[r²SCAN] PdAgSn4 (P4/mmm, No. 123), In_Sn center, 1 out of 16 (remark: doubtful): energy of substitution = -0.42 eV
[TPSS] Sn2Ge2STe3 (R3m), Sb substituting for Sn (3-fold site), 1 in 8 (remark: doubtful: it includes the strain energy of another functional's geometry): energy of substitution = 1.18 eV
[PBEsol] cubic barium fluoride (Fm-3m, No. 225), Lu_Ba center, 1 out of 8: energy of substitution = 1.95 eV
[HSE06] Mg6LaSc (P4/mmm, No. 123), W_Sc center, 1 out of 4 (remark: doubtful: it includes the strain energy of another functional's geometry): energy of substitution = 3.66 eV
[HSE06] Y2Au3Ga4Al (C222, No. 21), Hf_Y center, 1 out of 6 (remark: doubtful: it includes the strain energy of another functional's geometry): energy of substitution = 1.84 eV
[PBEsol] Sn2Si6C7Ge (Cm, No. 8), N_C center (site 2 of 7), 1 out of 14 (remark: doubtful: the cell isn't fully relaxed): energy of substitution = -0.46 eV
[mBEEF] K2HgSnSe4 (I-42m), In substituting for Hg, 1 in 4 (remark: doubtful: it includes the strain energy of another functional's geometry): energy of substitution = -0.08 eV
[SevenNet-0 (machine-learned potential)] NiCuSn2 (P-3m1), In substituting for Sn, 1 in 18: energy of substitution = 0.13 eV